DFT-PBEsol predicts that Cl6GeLiNaPb (R3, #146) has a hole mass (harmonic mean over directions) of 1.048 m_e, a shear modulus (Hill average) of 6.52 GPa, a Young's modulus (Hill average) of 17.27 GPa, an elastic constant C11 of 26.57 GPa, an elastic constant C12 of 15.47 GPa and an elastic constant C13 of 11.52 GPa.

DFT-HSE06 gives a neutral bismuth vacancy in BiMg2O4 (I4_1/amd, #141) (supercell size: 28 atoms) (remark: doubtful: the run may have ended in a false, metastable or unconverged electronic or spin state) a density of states within about 0.4 eV of the Fermi level of 0.264 states/eV per atom.

DFT-HSE06 gives a (101) film of PtAl4Ge (about 14 Å thick (on the ordered crystal's own axes), with Ga for the outermost Al) a work function of 4.01 eV.

DFT-HSE06 predicts that the (010) Hf2N6NbSc3 surface (C2/m, #12) (slab thickness = 14.1 Å) has a work function of 2.70 eV.